Simulation summary

Crystal	System	Theory	Remark	Result
CFO adsorbed on Ir(111)	-	r2SCAN+rVV10//rev-vdW-DF2	the same calculation in rev-vdW-DF2 missed its lab check	formation energy w.r.t. H2O(g) + CH4(g) + HF(g) + H2(g) 1.48 eV
F on O's site in amorphous In-Ga-Zn oxide (In:Ga:Zn = 1:4:1)	at an O site originally bonded to Ga at 1.87 Å, Ga at 2.10 Å, In at 2.18 Å, Fermi level at the conduction band minimum, against ½F2 and ½O2	r2SCAN meta-GGA	a learned potential made the glass; not checked against measurements; one site in one model	E_f (q = +1) -1.54 eV; E_f (q = -1) 0.67 eV
CHCHCH adsorbed on the Si-precovered (13.0 nm⁻²), Ni/Si-terminated (111) surface of NiSi	surface cell area 1.16 nm²	r2SCAN+rVV10//rev-vdW-DF2	the same calculation in rev-vdW-DF2 missed its lab check on clean surfaces	ΔEf [CH4(g)/H2(g) reference] 3.10 eV; adsorption energy difference from the bare surface (positive if weaker) 0.48 eV
RhO(EtCp) adsorbed on Rh(211)	-	RPBE//rev-vdW-DF2	the same calculation in rev-vdW-DF2 missed its lab check; a bond is so stretched that an adsorbate may be little more than its pieces	ΔEf [Rh(s), CH4(g), H2O(g), H2(g) reference] 7.63 eV
AlH on Mo(110)	-	RPBE//rev-vdW-DF2	the same calculation in rev-vdW-DF2 missed its lab check; some starts fell apart, so it may be short-lived	E_f relative to Al(s) and H2(g) -0.57 eV
CH2CHCHCH adsorbed on Ru(10-15)	-	optB88-vdW//rev-vdW-DF2	the same calculation in rev-vdW-DF2 missed its lab check	ΔEf [CH4(g)/H2(g) reference] 2.73 eV
N on O's site in amorphous In-Ga-Zn oxide (In:Ga:Zn = 1:3:2)	mean over sites, Fermi level at the conduction band minimum, against ½N2 and ½O2	HISS	a learned potential made the glass; not checked against measurements, and a related check on crystals missed	E_f (q = +1) 6.60 eV; E_f (q = -1) 3.37 eV
N(CH3)2 adsorbed on Si-terminated tetragonal MoSi2(112) precovered with 1.6 N(CH3)2 per nm²	surface cell area 1.24 nm²	RPBE//rev-vdW-DF2	the same calculation in rev-vdW-DF2 missed its lab check on clean surfaces	formation energy referenced to gas-phase CH4, NH3 and H2 1.88 eV; adsorption energy difference from the bare surface (positive if weaker) 0.36 eV
interstitial H2 molecule in amorphous In-Ga-Zn oxide (In:Ga:Zn = 4:1:1)	mean over positions adjacent to cavities, electron chemical potential at the CBM, measured from H2 gas	HISS	a learned potential made the glass; not checked against measurements	defect formation energy (DFE) for q = 0, H2 in molecular form 0.20 eV
interstitial O in amorphous In-Ga-Zn oxide (In:Ga:Zn = 1:2:1)	at a site where it rests at charge 0 as a peroxide ion, with O bonded to Zn at 2.04 Å, Zn at 2.04 Å, Zn at 2.05 Å, and O bonded to Ga at 2.01 Å, In at 2.20 Å, Fermi level at the conduction band minimum, against ½O2	r2SCAN meta-GGA	a learned potential made the glass; not checked against measurements, and a related check on crystals missed; a single hole may be bound too weakly; one site in one model	E_f (q = -1) -0.07 eV
CH2C(CH)CH2 adsorbed on Al-terminated θ-CuAl2(001)	-	optB88-vdW//rev-vdW-DF2	the same calculation in rev-vdW-DF2 missed its lab check; the surface itself rearranges	ΔEf [CH4(g)/H2(g) reference] 3.15 eV
F on O's site in amorphous InGaZnO4 of low density (5.53 g/cm³)	at an O site originally bonded to Ga at 1.85 Å, Zn at 1.87 Å, Zn at 1.97 Å, Fermi level at the conduction band minimum, against ½F2 and ½O2	HSE06 hybrid DFT	a learned potential made the glass; not checked against measurements; one site in one model; includes a lasting rearrangement of the glass	E_f (q = -1) 0.37 eV